Computed values

Calculations on SrZn2GaSi [I4mm] with MACE-MPA-0 (machine-learned potential) yield an elastic stiffness constant C44 of 44.00 GPa, a VRH Poisson's ratio of 0.230, a polycrystalline longitudinal sound velocity of 4.411 km/s, a shear sound speed (polycrystalline) of 2.614 km/s and a Debye temperature (elastic) of 316.9 K.